DFT results

* MgPbSn2Te4 (P2/m), Sb substituting for Pb, 1 in 4: r2SCAN calculated energy of the lowest unoccupied state relative to the highest occupied state 0.000 eV